1. amorphous SiO2 with 4.1 OH per nm², reaction O-H* + SiMe3(NEt2) → O-SiMe2(NEt2)* + CH4 (first ligand exchange), 1.45 nm² cell: r²SCAN+rVV10 (remark: not checked against measurements; one patch of a glass that a learned potential made) adsorption energy before reaction (negative if bound) -1.06 eV, energy of reaction between isolated reactants and isolated products -1.77 eV, ΔE_rxn from the separated reactants to the separated products, at the most favourable site found -2.13 eV, reaction energy from separated reactants to adsorbed products, before desorption -1.97 eV, desorption energy of the gaseous product 0.21 eV
2. H-covered Si(111), reaction PH3(g) + H* → PH2* + H2(g) (exchange with a surface group; the two bonds swap partners) at a surface Si atom, 1.15 nm² cell: HSE06-D3(BJ)//r²SCAN+rVV10 (remark: not checked against measurements) adsorption energy before reaction (negative if bound) -0.20 eV, energy of reaction between isolated reactants and isolated products -0.39 eV, reaction energy from separated reactants to adsorbed products, before desorption -0.44 eV, desorption energy of the gaseous product 0.06 eV